Computed values

| compound | symmetry | measured | method | remark | enthalpy of formation [eV/atom] |
|---|---|---|---|---|---|
| YPd | No. 63 | YPd (phase not stated): formation enthalpy = -190 kJ/mol, or -0.984 eV/atom (298 K, high temperature calorimetry) | AM05 | - | -0.86 |
| BaGa2Se2Te2 | No. 66 | - | PBEsol+D3 | doubtful: it includes the strain energy of another functional's geometry | -0.89 |